Crystal  System  Functional  Remark  Result
amorphous In-Ga-O with In:Ga = 3:1  O atom (bonded to 2 In and 1 Ga; to 1 In and 2 Ga without the defect; 2.77 Å from the defect) at an O vacancy holding one H (charge -1; as H on metal; the missing O was bonded to 3 In and 1 Ga; nearest metals In at 2.1 Å, Ga at 2.2 Å, In at 2.5 Å, In at 2.7 Å and In at 3.7 Å)  r2SCAN  such values missed their lab check; a learned potential made the glass; it may ionize in a larger cell; metals trap two of the electrons, and in HSE06 such forms are almost never as stable as charge +1  quadrupole coupling C_Q of ¹⁷O 3.32 MHz; field-gradient asymmetry η 0.38
amorphous In-Zn-O with In:Zn = 1:1  O atom (bonded to 4 In; 3.42 Å from the defect) at interstitial H (charge -1; as a hydroxyl; nearest metals Zn at 2.7 Å, In at 2.7 Å, In at 2.8 Å, Zn at 2.8 Å and In at 3.0 Å)  r2SCAN  such values missed their lab check; a learned potential made the glass; it may ionize in a larger cell; metals trap two of the electrons, and in HSE06 such forms are almost never as stable as charge +1; includes a lasting rearrangement of the glass  quadrupole coupling C_Q of ¹⁷O 1.44 MHz; field-gradient asymmetry η 0.86
a-In–Ga–Zn–O with cation ratio In:Ga:Zn = 2:1:2  O atom (bonded to 4 In and 1 Zn; 3.89 Å from the defect) at interstitial H (charge -1; as H on metal; nearest metals Zn at 1.6 Å, In at 2.0 Å, Zn at 2.8 Å, Zn at 3.5 Å and Zn at 3.6 Å)  LAK on r2SCAN geometries  such values missed their lab check; a learned potential made the glass; usually not the lowest form at this charge; the sign means little, as η is near 1  quadrupole coupling C_Q of ¹⁷O -1.28 MHz
amorphous InGaZnO4  O atom (bonded to 2 In and 1 Ga; 2.61 Å from the defect) at interstitial H (charge -1; as H on metal; nearest metals Zn at 1.6 Å, In at 2.1 Å, Zn at 2.8 Å, In at 3.0 Å and Ga at 3.3 Å)  LAK on r2SCAN geometries  such values missed their lab check; a learned potential made the glass; usually not the lowest form at this charge  quadrupole coupling C_Q of ¹⁷O 4.50 MHz
Ga2O3 with an amorphous structure  O atom (bonded to 4 Ga at 1.86 to 2.08 Å), quenched sample no. 4, free of defects  r2SCAN  such values missed their lab check; a learned potential made the glass  quadrupole coupling C_Q of ¹⁷O 4.37 MHz; field-gradient asymmetry η 0.12
a-In–Ga–Zn–O with cation ratio In:Ga:Zn = 5:1:6  O atom (bonded to 3 In at 2.10 to 2.17 Å), quenched sample no. 4, free of defects  HSE06 on r2SCAN geometries  such values missed their lab check; a learned potential made the glass  quadrupole coupling C_Q of ¹⁷O 3.62 MHz
a-In–Ga–Zn–O with cation ratio In:Ga:Zn = 3:1:2  O atom (bonded to 3 In and 1 Zn; 2.52 Å from the defect) at an O vacancy (charge +2; the missing O was bonded to 3 In and 1 Ga; nearest metals Ga at 2.2 Å, In at 2.3 Å, In at 2.4 Å, In at 2.5 Å and Zn at 3.2 Å)  HSE06 on r2SCAN geometries  such values missed their lab check; a learned potential made the glass  quadrupole coupling C_Q of ¹⁷O 2.15 MHz
amorphous In-Ga-Zn oxide (In:Ga:Zn = 2:1:1)  O atom (bonded to 3 In and 1 Zn; 2.65 Å from the defect) at interstitial H (charge +1; as a hydroxyl; nearest metals Zn at 2.3 Å, In at 2.6 Å, In at 2.7 Å, In at 2.9 Å and In at 2.9 Å)  HSE06 on r2SCAN geometries  such values missed their lab check; a learned potential made the glass  quadrupole coupling C_Q of ¹⁷O -2.08 MHz
amorphous In-Zn-O with In:Zn = 2:1  O atom (bonded to 2 In and 2 Zn at 2.05 to 2.13 Å), quenched sample no. 1, free of defects  LAK on r2SCAN geometries  such values missed their lab check; a learned potential made the glass; the sign means little, as η is near 1  quadrupole coupling C_Q of ¹⁷O 2.53 MHz
amorphous Ga-Zn-O with Ga:Zn = 5:1  O atom (bonded to 3 Ga; 3.16 Å from the defect) at an O vacancy holding one H (charge -1; as H on metal; the missing O was bonded to 2 Ga and 1 Zn; nearest metals Ga at 1.2 Å, Ga at 1.8 Å, Zn at 2.5 Å, Ga at 3.3 Å and Ga at 3.3 Å)  HSE06 on r2SCAN geometries  such values missed their lab check; a learned potential made the glass; metals trap two of the electrons, and in HSE06 such forms are almost never as stable as charge +1  quadrupole coupling C_Q of ¹⁷O 3.64 MHz
a-In–Ga–Zn–O with cation ratio In:Ga:Zn = 3:2:1  O atom (bonded to 2 In, 1 Ga and 1 Zn; 2.40 Å from the defect) at an O vacancy holding one H (charge +1; as H on metal; the missing O was bonded to 2 In and 2 Ga; nearest metals In at 2.0 Å, Ga at 2.3 Å, In at 2.3 Å, Ga at 2.4 Å and In at 2.9 Å)  r2SCAN  such values missed their lab check; a learned potential made the glass  quadrupole coupling C_Q of ¹⁷O 2.82 MHz; field-gradient asymmetry η 0.27
a-In–Ga–Zn–O with cation ratio In:Ga:Zn = 3:1:1  O atom (bonded to 2 In, 1 Ga and 1 Zn; 3.51 Å from the defect) at interstitial H (charge +1; as a hydroxyl; nearest metals Ga at 2.4 Å, Zn at 2.7 Å, Zn at 2.8 Å, Zn at 2.9 Å and Ga at 3.0 Å)  LAK on r2SCAN geometries  such values missed their lab check; a learned potential made the glass  quadrupole coupling C_Q of ¹⁷O 1.02 MHz
amorphous In-Ga-O with In:Ga = 1:5  O atom (bonded to 3 Ga; 2.93 Å from the defect) at an O vacancy (charge 0; the missing O was bonded to 1 In and 2 Ga; nearest metals In at 1.5 Å, Ga at 1.8 Å, Ga at 2.5 Å, Ga at 3.4 Å and Ga at 3.7 Å)  LAK on r2SCAN geometries  such values missed their lab check; a learned potential made the glass  quadrupole coupling C_Q of ¹⁷O 4.88 MHz
amorphous In-Ga-Zn oxide (In:Ga:Zn = 1:2:1)  O atom (bonded to 2 Ga and 1 Zn; 3.55 Å from the defect) at an O vacancy (charge +2; the missing O was bonded to 1 In and 2 Ga; nearest metals Ga at 2.0 Å, In at 2.4 Å, Ga at 2.6 Å, Zn at 2.6 Å and In at 3.2 Å)  HSE06 on r2SCAN geometries  such values missed their lab check; a learned potential made the glass; includes a lasting rearrangement of the glass  quadrupole coupling C_Q of ¹⁷O 5.40 MHz
amorphous In-Ga oxide (In:Ga = 2:1)  O atom (bonded to 3 In and 1 Ga at 1.94 to 2.44 Å), defect-free, quenched sample 2  HSE06 on r2SCAN geometries  such values missed their lab check; a learned potential made the glass  quadrupole coupling C_Q of ¹⁷O 3.61 MHz
a-In–Ga–Zn–O with cation ratio In:Ga:Zn = 1:1:2  O atom (bonded to 2 Ga and 1 Zn; 2.17 Å from the defect) at an O vacancy (charge +2; the missing O was bonded to 2 Ga and 1 Zn; nearest metals Zn at 1.9 Å, Ga at 2.2 Å, Zn at 2.5 Å, Zn at 2.6 Å and Ga at 2.9 Å)  HSE06 on r2SCAN geometries  such values missed their lab check; a learned potential made the glass; includes a lasting rearrangement of the glass  quadrupole coupling C_Q of ¹⁷O -5.11 MHz